{"compound": "W-Ru compound W2Ru", "space_group": "Cmmm, No. 65", "method": "HSE06", "remark": "without LO-TO splitting", "highest phonon wavenumber at q = 0 (without LO–TO splitting) [cm-1]": 223}
{"compound": "Sr-Ag-In compound Sr2Ag3In", "space_group": "Cm, No. 8", "method": "HSE06", "remark": "without LO-TO splitting", "highest phonon wavenumber at q = 0 (without LO–TO splitting) [cm-1]": 136}
{"compound": "mercury lead fluoride HgPbF6", "space_group": "R-3, No. 148", "system": "constrained to the HgSnF6 lattice", "method": "AM05", "remark": "without LO-TO splitting", "highest phonon wavenumber at q = 0 (without LO–TO splitting) [cm-1]": 505}
{"compound": "C49 HfSi2", "space_group": "Cmcm", "method": "MACE-MPA-0 (machine-learned potential)", "remark": "without LO-TO splitting", "highest phonon wavenumber at q = 0 (without LO–TO splitting) [cm-1]": 393}